Computed values

According to PET-MAD-S 1.6 (machine-learned potential), Mg$_{5}$Ag$_{3}$ (Cmmm) has a lowest optical phonon at the zone centre (negative if imaginary) of 40.02 cm⁻¹.
According to PET-MAD-S 1.6+D3(BJ) (machine-learned potential), C18H10Cl2N2O4 (P21/c) has a lowest optical phonon at the zone centre (negative if imaginary) of 37.92 cm⁻¹.
According to MACE-MPA-0 (machine-learned potential), Mo$_{3}$Si$_{5}$C$_{8}$ (P3m1) has a lowest optical phonon at the zone centre (negative if imaginary) of 54.20 cm⁻¹.
According to PET-OMat-S (machine-learned potential), InBiTe (Pnma) (remark: doubtful: it relaxed to a cell whose proportions differ from the given one's by over 8%) has a lowest optical phonon at the zone centre (negative if imaginary) of 22.49 cm⁻¹.